Calculations on 1L-WS<sub>2</sub>/1L-BiClTe with HSE06 with r²SCAN's spin-orbit shift yield a calculated E<sub>g</sub>(BiClTe) of 1.54 eV and a calculated E<sub>g</sub>(WS<sub>2</sub>) of 2.04 eV. Calculations on monolayer arsenene on RuAl(110) with r²SCAN+rVV10 with HSE06 band edges (remark: the sheet didn't stay whole; this method failed a lab check: a barrier's change between two contacts, against spectra) yield an electron barrier height of 0.878 eV and a hole barrier height of 1.23 eV.